Computed values

r2SCAN with HSE06's shift gives non-crystalline H-C-Si (31 at.% C and 31 at.% Si, balance H, mass density 1.929 g cm⁻³) (remark: a learned potential made the glass; this method failed a lab check: refractive index) a refractive index at 633 nm of 2.174.